formula; system; theory; remark; result
loss of one I atom from adsorbed CH3I to the Al/Sc-terminated Al3Sc(111) surface, leaving CH3* and I*; -; r²SCAN+rVV10//rev-vdW-DF2; the same calculation in rev-vdW-DF2 missed its lab check; "activation barrier from the adsorbed reactant 0.60 eV; energy of the transition state relative to the gas-phase reactant -0.18 eV"
amorphous Si3N4 with surface densities of 4.3 NH2 and 4.3 NH per nm²; "reaction triazole → C2H2N3* + H* (by N-H scission, opening one of the surface's Si-N bonds; triazole = 1,2,4-triazole), 1.16 nm² supercell"; rev-vdW-DF2//r²SCAN+rVV10; "not checked against measurements; its edge-sharing tetrahedra may be unusually reactive; one patch of a glass that a learned potential made; the slab has a lower form"; reaction energy (from the separated reactants to the adsorbed products) -0.85 eV
anatase-phase TiO2 in which 1 Zn and 2 Sb replace Ti atoms in a cell of 8 formula units; most stable of the configurations tested, unstressed; HSE06 on r²SCAN+rVV10 geometries; "the same calculation in r2SCAN+rVV10 missed its lab check; these methods wrongly put other TiO2 phases below rutile"; energy relative to the rutile phase 20.2 meV per formula unit
bare Ru(0001); "tricarbonyl(2,3-dimethylbutadiene)ruthenium adsorbed on a full inhibitor layer of ethanol (bound by EtOH → C2H5O* + ½ H2; 5.7 per nm²), less one molecule per cell,, 1.57 nm² cell, gas at 10 Pa"; transition-state theory on rev-vdW-DF2//r²SCAN+rVV10; "not checked against measurements; it binds more strongly between the inhibitors; with estimated vibrations"; log10 of the equilibrium fractional coverage by the intact molecule, ignoring reactions (250 °C) -12.2
W at the coincidence interface of Rh(111) with β-Si3N4(0001); one solute atom per 1.56 nm², matched at 25:3 surface cells, rotated by 30°, Si3N4 strained by 2% and 2%; RPBE; "not checked against measurements; an idealized interface, with no sites tried inside the Si3N4"; segregation energy from a substitutional site in bulk Rh (negative if bound) (most stable site) -0.23 eV
Si(111), with one H on each top Si atom; "etch step (*Si)Si(OH)3 + H2O(g) + H2O(g) → *SiH + H2O(g) + Si(OH)4(g) (H2O breaking the last Si-Si back bond, with a second H2O as the proton's relay; once the site has reacted with 2 H2O), 1.15 nm² cell"; HSE06-D3(BJ)//r²SCAN+rVV10 with a CCSD(T) cluster correction; "r2SCAN+rVV10 missed its lab check on barriers; may include the relief of strain in an etched pit"; reverse barrier (from an intermediate) 2.66 eV
clean α-Al2O3(0001) surface; "etch step *Al + *OH + HF(g) → *Al-F + H2O(g) (HF turning OH into H2O; once the site has reacted with 1 HF), 1.37 nm² surface cell"; rev-vdW-DF2//r²SCAN+rVV10; "not checked against measurements; a barrierless path may exist; a higher saddle may lie on the way; a lower path may exist; a surface atom is also pulled from its site; the saddle covers only a later part of the step; the saddle covers only part of the step"; reverse barrier (from the adsorbed products) 0.78 eV
an isolated pair of neutral P and Ru atoms; lowest electronic state found, relative to the separate atoms; scalar-relativistic Hartree-Fock; not checked against measurements; "interaction energy (1.1 Å apart) 65.47 eV; interaction energy (1.2 Å apart) 41.18 eV; interaction energy (1.3 Å apart) 25.89 eV; interaction energy (1.4 Å apart) 16.22 eV; interaction energy (1.5 Å apart) 10.02 eV; interaction energy (1.6 Å apart) 6.146 eV"
surface dissociation step H2(ad) → 2 H(ad) on molybdenum(110) with a pre-existing fluorine coverage of 10.7 atoms per nm²; surface cell area 1.12 nm²; harmonic transition-state theory on r²SCAN+rVV10//rev-vdW-DF2; "the same calculation in rev-vdW-DF2 missed its lab check on clean surfaces' barriers; the layer has a lower arrangement that the search missed"; "log10 of the backward rate constant in s⁻¹ (300 °C, per site at unit coverages) 4.5; log10 of the reaction probability per collision from the gas (300 °C, if the layer doesn't block it) -0.6"
the gas-phase dissociative electron attachment e⁻ + ScCl3(OH2) → ScCl2(OH2)⁻ + Cl; -; ωB97M-V//ωB97X-D3(BJ); "not checked against measurements; spin-contaminated"; thermochemical threshold energy at 0 K 4.32 eV
amorphous 1:3:6 indium-gallium-zinc oxide; "11 O atoms (those within 4 Å of the defect) at an O vacancy holding one H (charge +1; as H on metal; the missing O was bonded to 2 Ga and 2 Zn; nearest metals Ga at 1.9 Å, Zn at 2.1 Å, Zn at 2.5 Å, Ga at 3.0 Å and Zn at 3.1 Å)"; r²SCAN; "not checked against measurements; a learned potential made the glass; without the cell's charged background, about 0.2 eV higher per unit of positive charge"; mean initial-state O 1s binding-energy shift (relative to the same atoms without the defect) -0.03 eV
Ru at the Ir/SiO2 coincidence phase boundary, (111) plane of Ir against the O-terminated (0001) plane of α-quartz SiO2; substituting for Ir 0.7 Å from the interface plane, one solute atom per 0.83 nm², matched at 13:4 surface cells, rotated by 13.9°, SiO2 strained by -0.4% and -0.4%; r²SCAN; "not checked against measurements; an idealized interface, with no sites tried inside the SiO2; the partner has distorted"; segregation energy from a substitutional site in bulk Ir (negative if bound) -0.39 eV
gas-phase reaction V(NtBu)Me3 → V(NtBu)Me2 + Me; -; a collision-limit estimate on CCSD(T)//PBE0-D3(BJ); not checked against measurements; "log10 of an upper bound on the high-pressure rate constant in s⁻¹ (200 °C) -9.4; log10 of an upper bound on the high-pressure rate constant in s⁻¹ (300 °C) -4.5; log10 of an upper bound on the high-pressure rate constant in s⁻¹ (400 °C) -1.1"
antiparallel bilayer of PtSe2 on HfSe2 with its upper layer shifted 5/12 of the cell's long diagonal from AbC CbA stacking; sites lettered from the bottom, anions in capitals, strained to a common lattice, AbC AcB is at 1/3; r²SCAN+rVV10; not checked against measurements; "energy relative to AbC AcB stacking 11.41 meV per unit cell; interlayer spacing between the facing atomic planes 3.176 Å; electrostatic potential step (vacuum above minus below) -28.6 mV"
amorphous 5:1:6 indium-gallium-zinc oxide; "O atom (bonded to 4 Zn; 3.45 Å from the defect) at interstitial H (charge -1; as a hydroxyl; nearest metals Zn at 2.3 Å, In at 2.6 Å, In at 2.8 Å, Zn at 2.9 Å and In at 2.9 Å)"; r²SCAN; "not checked against measurements; a learned potential made the glass; it may ionize in a larger cell; metals trap two of the electrons, and in HSE06 such forms are almost never as stable as charge +1; without the cell's charged background, about 0.2 eV higher per unit of positive charge; with the core hole its sign may differ"; "initial-state O 1s binding-energy shift (relative to its element's mean in the defect-free film) 0.08 eV; initial-state O 1s binding-energy shift (relative to the same atom without the defect) -0.01 eV"
near-interface C dangling bond with three Si neighbours in SiO2 on the polar 4H-SiC surfaces; 0.8 Å into the 4H-SiC from interface 2, the C face, (000-1), of 4H-SiC against SiO2, total charge 0, reaction: C-H + H2O → C-OH + H2; HSE06; "one path at one site in one model; an end point may not be fully relaxed; the path dips below its end; not checked against measurements"; energy of the final state relative to the neutral passivated site alone and H2O in the gas 3.47 eV